At the HSE06 on r²SCAN geometries level, an O atom (bonded to 1 In, 1 Ga and 1 Zn; 3.02 Å from the defect) at an O vacancy (charge +2; the missing O was bonded to 2 In and 1 Ga; nearest metals In at 2.4 Å, Ga at 2.5 Å, In at 2.6 Å, Ga at 3.2 Å and In at 3.4 Å) in low-density amorphous structure of InGaZnO<sub>4</sub> at 5.24 grams per cubic centimetre (remark: such values missed their lab check; a learned potential made the glass) shows a NQCC C_Q for ¹⁷O of 5.58 MHz.